Formula & System & Method & Remark & Quadrupole coupling C_Q of ¹⁷O [MHz] \\
\hline
reduced-density amorphous InGaZnO$_4$ (ρ = 5.24 g cm⁻³) & O atom (bonded to 1 In and 2 Zn; 3.76 Å from the defect) at interstitial H (charge -1; as H on metal; nearest metals In at 1.8 Å, In at 1.9 Å, Zn at 2.6 Å, Ga at 2.8 Å and In at 3.4 Å) & LAK on r2SCAN geometries & such values missed their lab check; a learned potential made the glass; usually not the lowest form at this charge; includes a lasting rearrangement of the glass & 2.07 \\